DFT results

monoclinic ScAl7N8 in #8, Re_Al center, ordered compound, not a random alloy, Wyckoff site 2a, 4 × N at d_avg = 1.91 Å; DD-RSH-CAM; shortest Re–N separation, defect charge +1 1.94 Å; displacement of Re from the lattice site in charge state +1 0.36 Å; shortest Re–N separation, defect charge 0 1.96 Å; displacement of Re from the lattice site in charge state 0 0.39 Å; shortest Re–N separation, defect charge -1 1.93 Å; displacement of Re from the lattice site in charge state -1 0.42 Å